| crystal | space group | case | theory | remark | substitution energy E_sub [eV] |
|---|---|---|---|---|---|
| monoclinic Mg3HfIn4 | #12 | lead replacing magnesium (PbMg) (next to 4 Hf and 8 In), site fraction 1/12 | MS0 | doubtful: it includes the strain energy of another functional's geometry | 0.61 |
| triclinic Cu2HfS2Se | #2 | bromine replacing selenium (BrSe), site fraction 1/4 | r²SCAN+SOC | doubtful: it includes the strain energy of another functional's geometry | 1.16 |
| monoclinic Sr2Ni2As2N | #12 | germanium replacing arsenic (GeAs), site fraction 1/8 | rev-vdW-DF2 | doubtful: it includes the strain energy of another functional's geometry | 0.50 |
| orthorhombic Cu2FeSiSe4 | #42 | antimony replacing silicon (SbSi), site fraction 1/4 | DFT-PBEsol | - | 1.13 |
| CuPd6AuSn4 | P-3m1 | Mg substituting for Au, 1 in 4 | hybrid DFT (HSE06) | doubtful | -1.13 |
| BaCaPtAl | R3m | La substituting for Ba, 1 in 7 | hybrid DFT (HSE06) | - | -0.29 |
| trigonal niobium(II) sulfide (NbS) | #156 | zirconium replacing niobium (ZrNb), site fraction 1/18 | optB88-vdW | doubtful: it includes the strain energy of another functional's geometry | -1.45 |
| triclinic Hg6SSe5 | #1 | bromine replacing selenium (BrSe) (site 5 of 5), site fraction 1/10 | BEEF-vdW | doubtful: it includes the strain energy of another functional's geometry | -0.53 |
| HfSn3S7Se | R3m | Ga substituting for Sn, 1 in 12 | DFT-PBEsol | - | 0.72 |
| Zr6RhAl2 | P-62m | Hg substituting for Al, 1 in 6 | r²SCAN+SOC | doubtful | 0.58 |
| rhombohedral SrTl2SnCl6 | #146 | selenium replacing chlorine (SeCl) (site 2 of 2), site fraction 1/18 | r²SCAN+rVV10 | doubtful: it relaxed to a cell whose proportions differ from the given one's by over 8% | 2.37 |
| tetragonal NbPd14Ag | #123 | iron replacing palladium (FePd) (site 1 of 5), site fraction 1/28 | PET-OMat-S (machine-learned potential) | - | -0.48 |
| cubic MgScZnIn | #216 | lithium replacing magnesium (LiMg), site fraction 1/8 | DFT (r2SCAN) | - | -0.44 |
| rock salt neodymium monophosphide | - | calcium replacing neodymium (CaNd), site fraction 1/16 | DFT (r2SCAN) | doubtful | 1.66 |
| stannite-type Cu2HgSnSe4 | - | silicon replacing tin (SiSn), site fraction 1/5 | r²SCAN+rVV10 | - | -0.07 |
| monoclinic Na2InRhO4 | #10 | calcium replacing sodium (CaNa) (site 1 of 2), site fraction 1/8 | N12 | doubtful: it includes the strain energy of another functional's geometry | -0.97 |